First-principles data

Q: What does r²SCAN give for a H dopant on an O site (H_O) in non-crystalline Hf12.5Al25O62.5 (mean across sites, Fermi energy at the valence band edge, with molecular H2 and molecular O2 as reference states) (remark: the same calculation in HSE06 failed its lab check; a learned potential made the glass)?
A: The formation energy in charge state +1 is 2.24 eV, the formation energy in charge state 0 is 6.27 eV and the formation energy in charge state -1 is 10.27 eV.

Q: What does r²SCAN give for Se on Al's site in amorphous Al2O3 (mean over sites, Fermi level at the valence band's top, against trigonal Se and fcc Al) (remark: the same calculation in HSE06 failed its lab check; a learned potential made the glass)?
A: The formation energy in charge state +3 is 7.51 eV, the formation energy in charge state +2 is 6.69 eV, the formation energy in charge state +1 is 6.18 eV and the formation energy in charge state 0 is 8.14 eV.

Task: estimate the HSE result for a Cl dopant on an O site (Cl_O) in non-crystalline Al42.86O42.86N14.29 (mean across sites, Fermi energy at the valence band edge, with molecular Cl2 and molecular O2 as reference states) (remark: this method failed its lab check in oxides; a learned potential made the glass).
Answer: formation energy in charge state +1 1.65 eV

Task: estimate the r²SCAN result for a Ti dopant on a Hf site (Ti_Hf) in non-crystalline Hf33.33O66.67 (mean of the sampled sites, εF = ε_VBM, elemental reference states ω-Ti and hcp Hf) (remark: the same calculation in HSE06 failed its lab check; a learned potential made the glass).
Answer: formation energy in charge state +1 1.48 eV, formation energy in charge state 0 1.54 eV, formation energy in charge state -1 4.88 eV and formation energy in charge state -2 9.18 eV